DFT results

CSi3 in Pm, no. 6; DFT-PBEsol; atomic volume: 14.7 A^3/atom
molybdenum rhenium sulfide (MoReS4) in P-6m2, no. 187; PBE+D3(BJ); heat of formation: -0.70 eV per atom
yttrium scandium gallium nitride (YSc3GaN5) in R3m, no. 160, on the lattice of YSc3InN5; HSEsol; calculated lowest direct bandgap: 2.322 eV
Ti3Co3Si2Ge in P-6, no. 174, -1% biaxial strain in the (0001) plane; CHGNet 0.3.0 (machine-learned potential); atomic volume: 13.3 A^3/atom
hafnium tungsten cobalt silicide (HfWCoSi2) in I-4m2, no. 119; r²SCAN+rVV10 (remark: doubtful: it includes the strain energy of another functional's geometry); heat of formation: -0.29 eV per atom
W2Mo intermetallic in P-3m1, no. 164, +0.75% biaxial strain in the (0001) plane; DFT-PBEsol; lattice parameter along the a axis: 4.484 Å; cell length c: 2.708 Å; ρ_calc: 16.33 g/cm³; nearest-neighbor distance averaged over all atoms: 2.708 Å; smallest first-neighbour distance of molybdenum: 2.708 Å; largest Mo–ligand distance in the first coordination shell: 2.740 Å
PbO, sheet, +2% uniaxial strain along a shortest lattice vector, other dimensions held; SevenNet-0+D3(BJ) (machine-learned potential) (remark: without LO-TO splitting); highest Γ-point phonon frequency: 460 1/cm
ordered In0.5Ga0.5N in P3m1, no. 156; DFT (LDA); elastic stiffness c33: 327.8 GPa; elastic stiffness c44: 62.42 GPa; Hill-averaged Poisson ratio: 0.302; hardness (Vickers, empirical estimate): 11.25 GPa; longitudinal wave speed c_L in a polycrystal: 6.271 km/s; polycrystalline shear wave velocity: 3.340 km/s
cubic tantalum carbide, -3% uniaxial strain along [111], other dimensions held; DFT-PBEsol; calculated band gap: 0.00 eV
W2NiAl5 intermetallic in P4/mmm, no. 123; EAM (force field); minimum optical phonon frequency ω_min at the Γ point (imaginary modes negative): 71.25 1/cm
tin hafnium niobium sulfide (SnHfNb2S8) in P3m1, no. 156; DFT (LDA); N(E) within ~0.4 eV of E_F: 0.336 states/eV per atom
Sn3Si5 in P3m1, on the lattice of Ge3Si5; LAK; calculated band gap: 0.00 eV
Mg4SnGeSi2O12 in P1, no. 1, +1% biaxial strain in the (100) plane; DFT-PBEsol; calculated band gap: 2.76 eV
gamma-titanium aluminide in P4/mmm, no. 123, at 6 GPa; DFT-PBEsol; atomic volume: 15.1 A^3/atom
GeSe, sheet; DFT-PBEsol; electron affinity: 3.44 eV
Fe (iron) in Fm-3m, no. 225; DFT-PBEsol (remark: doubtful); elastic stiffness c44: 275.6 GPa; Hill-averaged Poisson ratio: 0.244; longitudinal wave speed c_L in a polycrystal: 7.823 km/s; polycrystalline shear wave velocity: 4.550 km/s; Θ_D (elastic): 701.1 K; vs experiment: Fe (Im-3m): longitudinal speed of sound 5957 m/s, or 5.957 km/s (293 K); Fe (phase not stated): transverse speed of sound 3240 m/s (polycrystal, 293 K, isotropic, unbounded solid), Debye temperature 453 K (32 to 95 K, calorimetric, heat capacity Debye fit); Fe (α, Im-3m): Poisson's ratio 0.29 (298 K)
GeSc4Te7 in P-3m1, no. 164, -0.8% biaxial strain in the (0001) plane; vdW-DF-cx; harmonic mean of the directional hole effective masses: 0.354 mₑ; E_strained − E_unstrained: 0.796 meV per atom; mean biaxial stress (tension positive): -0.560 GPa
α-quartz SiO2 in P3221, +2% uniaxial strain along [0001]; PBE0@PBE; calculated band gap: 8.23 eV; vs experiment: unstrained SiO2 (quartz, P3121): band gap 9.0 eV (approximate)
cobalt nickel silicide (CoNi3Si8) in P4/mmm, no. 123, +2.25% shear strain between [110] and [001]; PET-OMat-S (machine-learned potential); E_strained − E_unstrained: 1.296 meV per atom; σ_shear: 1.347 GPa
RuAl2 intermetallic in I4/mmm, no. 139; vdW-DF-C09; bulk modulus B_0: 174 GPa
BaSrZr2O6 in Amm2, +1.5% biaxial strain in the (001) plane; DFT-PBEsol; largest Zr–ligand distance in the first coordination shell: 2.139 Å; out-of-plane strain normal to (001): -1.126 %
B2NP in P3m1, no. 156, at 3 GPa; r²SCAN+D3(BJ); atomic volume: 9.5 A^3/atom
SrBi2Ta2O9 (strontium bismuth tantalate) in I4/mmm, no. 139; DFT-r2SCAN; harmonic mean of the directional hole effective masses: 1.621 mₑ
strontium vanadium arsenide (SrVAs2) in I4/mmm, no. 139; DFT-PBEsol; VRH shear modulus G: 39.64 GPa; E_VRH: 101.0 GPa; elastic stiffness c11: 114.8 GPa; elastic stiffness c12: 66.42 GPa; elastic stiffness c13: 47.14 GPa; elastic stiffness c33: 120.8 GPa